Calculated properties

Crystal, Space group, Functional, net magnetization [μ_B/atom]
Mg2AuIn, P4/mmm, DFT (r2SCAN), 0.0
Pd4Be7Si, P-3m1, DFT (r2SCAN), 0.0
CsIn3S5, P2_1/c, r2SCAN+rVV10, 0.0
SnWMo2O8, Cm, DFT (r2SCAN), 0.0